Simulation summary

Al0.4375Ga0.5625P/In0.125Ga0.875P on Al0.5625Ga0.4375P(001) | HSE06+SOC | electron barrier from the first layer into the second 0.227 eV | hole barrier from the first layer into the second -0.315 eV | theoretical first layer's gap 2.23 eV | theoretical second layer's gap 2.14 eV
In0.1875Al0.125Ga0.6875N/Al0.5Ga0.5N on GaN(0001) | HSE06+SOC | electron barrier from the first layer into the second 0.925 eV | theoretical first layer's gap 2.76 eV | theoretical second layer's gap 4.12 eV
K0.5Ag0.5Ta0.5Nb0.5O3/Sr0.5Ba0.5TiO3 heterojunction on SrTiO3(001) | a dielectric-dependent hybrid+SOC (remark: this method failed a lab check: barrier for electrons) | electron barrier from the first layer into the second 0.158 eV
GaN/Ga0.5Al0.5N heterojunction on AlN(0001) | HSE06+SOC | electron barrier from the first layer into the second 0.598 eV | theoretical first layer's gap 3.32 eV | theoretical second layer's gap 4.37 eV
Ge/Al0.25Ga0.75P0.6875Sb0.3125 heterojunction on GaAs(110) | HSE06+SOC (remark: this method failed a lab check: barrier for electrons) | electron barrier from the first layer into the second 0.227 eV
Ga0.8125Al0.1875As/GaAs heterojunction on GaAs(110) | HSE06+SOC | electron barrier from the first layer into the second -0.125 eV | hole barrier from the first layer into the second -0.105 eV | theoretical first layer's gap 1.53 eV | theoretical second layer's gap 1.30 eV
β-Al0.25Ga1.75O3/β-Al0.5In0.25Ga1.25O3 on β-Al0.5In0.25Ga1.25O3(001) | a dielectric-dependent hybrid+SOC | electron barrier from the first layer into the second 0.0201 eV | theoretical first layer's gap 5.15 eV | theoretical second layer's gap 5.11 eV
InAs0.3125P0.6875/In0.75Al0.25As0.5P0.5 on In0.75Al0.25As(001) | HSE06+SOC | electron barrier from the first layer into the second 0.239 eV | hole barrier from the first layer into the second 0.0114 eV | theoretical first layer's gap 0.960 eV | theoretical second layer's gap 1.21 eV
Ga0.875Al0.125N/Al0.8125In0.1875N heterojunction on GaN(0001) | HSE06+SOC | electron barrier from the first layer into the second 0.158 eV | theoretical first layer's gap 3.47 eV
Ga0.8125In0.1875As/Ga0.3125In0.6875P heterojunction on GaAs(001) | HSE06+SOC | electron barrier from the first layer into the second 0.176 eV | hole barrier from the first layer into the second 0.459 eV | theoretical first layer's gap 1.03 eV | theoretical second layer's gap 1.67 eV
Hg0.375Cd0.125Mg0.5Te/Cd0.875Hg0.125Te heterojunction on CdTe(001) | HSE06+SOC | electron barrier from the first layer into the second -0.137 eV | hole barrier from the first layer into the second -0.165 eV | theoretical first layer's gap 1.31 eV | theoretical second layer's gap 1.01 eV
MgSe0.4375S0.5625/Mg0.5Cd0.5Se heterojunction on InP(110) | HSE06+SOC | electron barrier from the first layer into the second -0.650 eV | hole barrier from the first layer into the second -0.685 eV | theoretical first layer's gap 3.67 eV | theoretical second layer's gap 2.33 eV
MgSe/InP heterojunction on InP(110) | HSE06+SOC (remark: this method failed a lab check: barrier for electrons) | electron barrier from the first layer into the second -0.768 eV
Al0.5In0.5P/ZnSe heterojunction on Ge(110) | HSE06+SOC (remark: this method failed a lab check: barrier for electrons) | electron barrier from the first layer into the second -0.104 eV
Ga0.8125Al0.1875N/Ga0.25Al0.75N heterojunction on GaN(0001) | HSE06+SOC | electron barrier from the first layer into the second 0.694 eV | theoretical first layer's gap 3.57 eV | theoretical second layer's gap 4.54 eV
Hg0.375Zn0.625S0.625Se0.375/Zn0.25Cd0.1875Mg0.5625S heterojunction on GaAs(001) | HSE06+SOC | electron barrier from the first layer into the second 1.01 eV | hole barrier from the first layer into the second 0.994 eV | theoretical first layer's gap 1.56 eV | theoretical second layer's gap 3.57 eV
GaAs/Al0.25Ga0.75As on GaAs0.25P0.75(001) | HSE06+SOC | electron barrier from the first layer into the second 0.0598 eV | hole barrier from the first layer into the second 0.159 eV | theoretical first layer's gap 1.44 eV | theoretical second layer's gap 1.66 eV; vs measured: the interface of GaAs with Al0.25Ga0.75As: conduction band offset = 0.2 eV (in size, approximate composition), valence band offset = 0.1 eV (in size, approximate composition)
In0.25Ga0.75As/GaAs on In0.25Ga0.75As(001) | HSE06+SOC | electron barrier from the first layer into the second 0.204 eV | hole barrier from the first layer into the second -0.0592 eV | theoretical first layer's gap 0.883 eV | theoretical second layer's gap 1.03 eV
Ga0.5In0.5P/In0.5Al0.1875Ga0.3125As0.8125P0.1875 heterojunction on GaAs(001) | HSE06+SOC | electron barrier from the first layer into the second -0.286 eV | hole barrier from the first layer into the second -0.436 eV | theoretical first layer's gap 1.94 eV | theoretical second layer's gap 1.22 eV
Cd0.125Mg0.875S0.625Se0.375/In0.625Al0.375As0.5625P0.4375 heterojunction on InP(110) | HSE06+SOC (remark: this method failed a lab check: barrier for electrons) | electron barrier from the first layer into the second -0.263 eV
Ga0.6875In0.3125Sb/In0.125Al0.625Ga0.25Sb heterojunction on InAs0.375Sb0.625(001) | HSE06+SOC (remark: a layer has next to no gap) | electron barrier from the first layer into the second 0.678 eV | hole barrier from the first layer into the second 0.251 eV | theoretical first layer's gap 0.0412 eV | theoretical second layer's gap 0.971 eV
AlP/GaP heterojunction on GaAs0.5P0.5(110) | HSE06+SOC | electron barrier from the first layer into the second 0.543 eV | hole barrier from the first layer into the second -0.607 eV | theoretical first layer's gap 2.17 eV | theoretical second layer's gap 2.10 eV; vs measured: the interface of AlP with GaP (zincblende): valence band offset = 0.55 eV (GaP's edge is the higher)
Si0.21875Ge0.78125/Ge on Ge(001) | HSE06+SOC | electron barrier from the first layer into the second 0.0388 eV | hole barrier from the first layer into the second -0.136 eV | theoretical first layer's gap 0.813 eV | theoretical second layer's gap 0.716 eV
Ge0.34375Si0.65625/Ge heterojunction on Si0.5Ge0.5(001) | HSE06+SOC | electron barrier from the first layer into the second 0.379 eV | hole barrier from the first layer into the second -0.613 eV | theoretical first layer's gap 0.916 eV | theoretical second layer's gap 0.681 eV
Ga0.9375Al0.0625As/GaP0.6875As0.3125 heterojunction on GaAs(001) | HSE06+SOC | electron barrier from the first layer into the second 0.144 eV | hole barrier from the first layer into the second 0.139 eV | theoretical first layer's gap 1.37 eV | theoretical second layer's gap 1.66 eV
In0.3125Ga0.6875Sb/In0.8125Al0.1875Sb on In0.3125Ga0.6875Sb(001) | HSE06+SOC | electron barrier from the first layer into the second 0.246 eV | hole barrier from the first layer into the second -0.0388 eV | theoretical first layer's gap 0.282 eV | theoretical second layer's gap 0.489 eV
Ga0.75In0.25N/Ga0.875Al0.125N heterojunction on Cd0.0625Zn0.9375O(0001) | HSE06+SOC | electron barrier from the first layer into the second 0.669 eV | theoretical first layer's gap 2.28 eV | theoretical second layer's gap 3.13 eV
BiGaO3/KTaO3 heterojunction on SrTiO3(001) | a dielectric-dependent hybrid+SOC (remark: this method failed a lab check: barrier for electrons) | electron barrier from the first layer into the second -0.277 eV
Ga0.4375In0.5625As/In0.5625Al0.1875Ga0.25As heterojunction on InP(001) | HSE06+SOC | electron barrier from the first layer into the second 0.180 eV | hole barrier from the first layer into the second 0.101 eV | theoretical first layer's gap 0.601 eV | theoretical second layer's gap 0.882 eV
GaSb0.125As0.875/Al0.25Ga0.75As0.625Sb0.375 heterojunction on GaAs(001) | HSE06+SOC | electron barrier from the first layer into the second 0.338 eV | hole barrier from the first layer into the second -0.215 eV | theoretical first layer's gap 1.06 eV | theoretical second layer's gap 1.18 eV
SrZr0.25Hf0.75O3/Sr0.5Pb0.5Hf0.25Ti0.75O3 on PbHf0.25Ti0.75O3(001) | a dielectric-dependent hybrid+SOC (remark: this method failed a lab check: barrier for electrons) | electron barrier from the first layer into the second -2.08 eV
AlSb/Ga0.625In0.375Sb heterojunction on Ga0.625In0.375Sb(001) | HSE06+SOC | electron barrier from the first layer into the second -0.679 eV | hole barrier from the first layer into the second -0.418 eV | theoretical first layer's gap 1.35 eV | theoretical second layer's gap 0.252 eV